Calculated properties

α-cristobalite SiO2(101) with 4.9 single silanols per nm², band of the Si-O stretch of OH bonded to Si (one mode per cell) at the reacting site after the step O-H* + InMe3 → O-InMe2* + CH4, 1.6 nm² cell by r²SCAN+rVV10 (remark: such values missed their lab check in r2SCAN+rVV10; the product may have lower forms) => wave number (harmonic) 926 cm^-1, harmonic wavenumber after deuteration (H → D) 928 cm^-1